DFT results

Crystal & Symmetry & System & Theory & Remark & Result \\
\hline
a-Si2N2O & - & reaction Si-O + NH3 → Si-NH2 + H-O of one molecule with one Si-O bond, one bond chosen as representative, 1.64 Å long, coordination 1 O + 3 N at the attacked Si and 2 Si at the leaving O, angle at that O 114° & PBE0-D3(BJ) on r²SCAN+rVV10 geometries & the same calculation in r2SCAN+rVV10 missed its lab check on reaction energies; a learned potential made the glass; other bonds change too; the attacked bond doesn't fully break & energy change on reaction, starting from the free gas and the gas-free glass (negative when favoured) 1.28 eV \\
a-In-Zn-O (cation ratio In:Zn = 2:1) & - & O atom (bonded to 3 In and 1 Zn; 3.39 Å from the defect) at interstitial H (charge +1; as a hydroxyl; nearest metals Zn at 2.7 Å, In at 2.7 Å, In at 2.9 Å, Zn at 3.0 Å and In at 3.2 Å) & r2SCAN & such values missed their lab check; a learned potential made the glass & C_Q(¹⁷O) -1.43 MHz; quadrupolar asymmetry parameter ηQ 0.59 \\
Mg & Im-3m & - & r2SCAN & not checked against measurements; the phonons aren't converged; the lattice has imaginary phonons at 295 K in one or more functionals & product of bulk resistivity and electron mean free path, ρ₀λ, for constant mean free path 9.09 ×10⁻¹⁶ Ω m² \\
gas-phase reaction Ta(NtBu)(OtBu)3 → Ta(NtBu)(OtBu)2 + OtBu & - & - & PBE0-D3(BJ) & not checked against measurements & bond dissociation energy at 298 K (as an enthalpy) 473.5 kJ/mol; reaction entropy ΔSr (298 K, 1 bar) 230 J/(mol K) \\
initially bare Al(111), after adsorbing 4.8 O per nm² & - & removal of one surface atom as AlO(g), 0.83 nm² cell & r²SCAN+rVV10 & not checked against measurements; an upper bound & removal energy of the most easily removed site found, with surface species providing any ligands 6.61 eV \\
Si dangling bond back-bonded to three O atoms near the Si(001)/SiO2 interface, model 2 & - & 2.6 Å into the amorphous SiO2 from interface 1, total charge +1, reaction: Si-H + H on an anion → bare Si + H2 & HISS & one path at one site in one model; the same calculation in HSE06 missed its lab check & Ea,rev 0.42 eV \\
an adlayer of NH2 on Si-terminated tetragonal MoSi2(112) & - & 1.24 nm² cell & rev-vdW-DF2 & not checked against measurements; the surface itself rearranges; at best metastable in rev-vdW-DF2 & E_f per adsorbate at 16.9 nm⁻² (average, referenced to NH3(g) and H2(g)) -0.09 eV; E_f per adsorbate at 17.7 nm⁻² (average, referenced to NH3(g) and H2(g)) 0.02 eV \\
Ru growth on Ru(0001) by thermal ALD with (2,3-dimethyl-1,3-butadiene)Ru(CO)3, O2 and NH3 pulsed in that order & - & doses: 10 Pa for 2 s then 100 Pa for 10 s then 100 Pa for 10 s, with 5 s purges, dmbd: 2,3-dimethylbutadiene & a mean-field microkinetic model on rev-vdW-DF2 (worse than guessing on published processes) & this model missed its lab check; the model has no sink for the precursor's carbon, so any that stays limits growth; self-limited growth & net number of Ru atoms deposited per unit area per cycle at 300 °C 3.4 atoms/nm²; net number of Ru atoms deposited per unit area per cycle at 400 °C 3.7 atoms/nm² \\
TiCl3 + rearranged O2CH⁺ + 2e⁻ channel in the electron ionization of gas-phase TiCl3(O2CH) & - & - & r²SCAN-D4//ωB97X-D3(BJ) & not checked against measurements & thermochemical reaction threshold ΔE(0 K) 11.83 eV \\
Si adatom on Pt2Si(110) (I4/mmm phase, Si-terminated) & - & bulk-truncated surface, most stable termination & PBEsol + transition-state theory with r²SCAN vibrations & the same calculation in r2SCAN missed its lab check on pure metals' adatoms & log10 D_defect (cm²/s) at 300 °C, ⊥ [-110] -5.5; log10(δD_s / cm³ s⁻¹) at 100 °C across [-110], stoichiometric crystal -35.6; log10(δD_s / cm³ s⁻¹) at 300 °C across [-110], stoichiometric crystal -26.9; log10(δD_s / cm³ s⁻¹) at 400 °C across [-110], stoichiometric crystal -24.5 \\
TiSi2(001) (Strukturbericht C54, clean surface) & - & C atom (in C2H6In; bonded to 3 H and In) of reacted InMe3 (split into C2H6In (on Si and Ti) and CH3 (on Si)), surface coverage 0.64 nm⁻² & PBEsol ΔSCF on r²SCAN+rVV10 geometries & not checked against measurements; the thin slab distorts; the surface is metastable, as it has a lower form; other products may be lower & ΔBE(C 1s) vs. C bonded to 3 H and In in InMe3(g) (adsorbate-free surface work function added) -1.45 eV \\
transition structure for formation of BHBr2 and BH2Br via gas-phase ligand exchange of BBr3 with BH3 & - & spin multiplicity 1, reaction step 1/2 & ωB97X-D3(BJ) & - & B–Br separation for the bond that undergoes scission in the reaction 1.93 Å; Mayer bond order of the B–Br bond broken in the reaction 1.18; B–H separation for the bond that undergoes scission in the reaction 1.21 Å; Mayer bond order of the B–H bond broken in the reaction 0.88; separation of the boron and hydrogen atoms between which the reaction forms a bond 2.14 Å; MBO of the B–H bond that forms in the reaction 0.08 \\